La8CoIrPt2 (P2/m) | r2SCAN meta-GGA | magnitude of CQ(Ir): 495 MHz | Ir NQR frequency ν_NQR (highest line): 261 MHz | Pt-site Vzz: -35.8 ×10²¹ V/m² | asymmetry parameter of the electric field gradient at Pt: 0.57
Ca2Ni3AuGe4 (P-4m2) | r2SCAN meta-GGA | magnitude of CQ(Au): 53.6 MHz | Au NQR frequency ν_NQR (highest line): 26.8 MHz
Ba2Mg6RhZn (R-3m) | r2SCAN meta-GGA | magnitude of CQ(Zn): 2.87 MHz | Zn NQR frequency ν_NQR (highest line): 0.861 MHz
Sr2AuSn (P4/mmm) | r2SCAN meta-GGA | magnitude of CQ(Au): 92.8 MHz | Au NQR frequency ν_NQR (highest line): 46.4 MHz
LaPt2AuSi (P4/nmm) | r2SCAN meta-GGA | magnitude of CQ(Au): 72.0 MHz | Au NQR frequency ν_NQR (highest line): 36.0 MHz
Cs2OsO5 (Fmm2) | r2SCAN+rVV10 | magnitude of CQ(Os): 871 MHz | Os NQR frequency ν_NQR (highest line): 461 MHz
Zr3IrPtAuZn3 (P-6) | r2SCAN meta-GGA | magnitude of CQ(Ir): 779 MHz | Ir NQR frequency ν_NQR (highest line): 390 MHz | Pt-site Vzz: 35.1 ×10²¹ V/m² | asymmetry parameter of the electric field gradient at Pt: 0.00 | Au-site Vzz: 20.9 ×10²¹ V/m² | asymmetry parameter of the electric field gradient at Au: 0.00
Ti4PdAu (P4/mmm) | r2SCAN meta-GGA | magnitude of CQ(Au): 284 MHz | Au NQR frequency ν_NQR (highest line): 142 MHz
Ca2AuGa7 (P-4m2) | r2SCAN meta-GGA | magnitude of CQ(Au): 192 MHz | Au NQR frequency ν_NQR (highest line): 96.1 MHz
MgIrIn2 (Cmcm) | r2SCAN meta-GGA | magnitude of CQ(Ir): 149 MHz | Ir NQR frequency ν_NQR (highest line): 82.0 MHz
Ni2IrSi (P4/mmm) | r2SCAN meta-GGA | magnitude of CQ(Ir): 446 MHz | Ir NQR frequency ν_NQR (highest line): 223 MHz
Zr3RhIrAuZn3 (P-6) | r2SCAN meta-GGA | magnitude of CQ(Au): 299 MHz | Au NQR frequency ν_NQR (highest line): 149 MHz
Sr2Ir2Ga3 (C2/m) | r2SCAN meta-GGA | magnitude of CQ(Ir): 543 MHz | Ir NQR frequency ν_NQR (highest line): 292 MHz
Sc3Mg3PtAu2 (P-62m) | r2SCAN meta-GGA | magnitude of CQ(Au): 38.4 MHz | Au NQR frequency ν_NQR (highest line): 19.2 MHz
Mg2IrSn (P6_3/mmc) | r2SCAN meta-GGA | magnitude of CQ(Ir): 114 MHz | Ir NQR frequency ν_NQR (highest line): 56.8 MHz
VNi6Ir (Amm2) | r2SCAN meta-GGA | magnitude of CQ(Ir): 149 MHz | Ir NQR frequency ν_NQR (highest line): 79.6 MHz
Na4HgBr4 (I4/m) | r2SCAN+rVV10 | magnitude of CQ(Hg): 20.0 MHz | Hg NQR frequency ν_NQR (highest line): 10.0 MHz
TiPtCuAu (I-4m2) | r2SCAN meta-GGA | magnitude of CQ(Au): 34.2 MHz | Au NQR frequency ν_NQR (highest line): 17.1 MHz
ThIrBC (P4/nmm) | r2SCAN meta-GGA | magnitude of CQ(Ir): 948 MHz | Ir NQR frequency ν_NQR (highest line): 474 MHz
SrAuZnSn2 (I-4m2) | r2SCAN meta-GGA | magnitude of CQ(Au): 134 MHz | Au NQR frequency ν_NQR (highest line): 66.8 MHz
Mg2Ir2In (P4/mbm) | r2SCAN meta-GGA | magnitude of CQ(Ir): 189 MHz | Ir NQR frequency ν_NQR (highest line): 94.5 MHz
MoPd4Au (Pmmm) | r2SCAN meta-GGA | magnitude of CQ(Au): 32.4 MHz | Au NQR frequency ν_NQR (highest line): 16.2 MHz
Ta2CoAu (P4mm) | r2SCAN meta-GGA | magnitude of CQ(Au): 71.7 MHz | Au NQR frequency ν_NQR (highest line): 35.8 MHz
CoIrGe4 (P4/mmm) | r2SCAN meta-GGA | magnitude of CQ(Ir): 104 MHz | Ir NQR frequency ν_NQR (highest line): 52.2 MHz